Simulation summary

1. ordered W0.75Mo0.25Si2 [Immm, #71]: DFT-PBE density of states within about 0.4 eV of the Fermi energy 0.132 states/eV per atom
2. ordered Hf0.9Zr0.1 [P-6m2, #187], neutral Zr vacancy (V_Zr), 40-atom supercell, Zr-rich conditions: DFT-PBE (remark: doubtful: it includes the strain energy of another functional's geometry) defect formation enthalpy ΔH_f 1.84 eV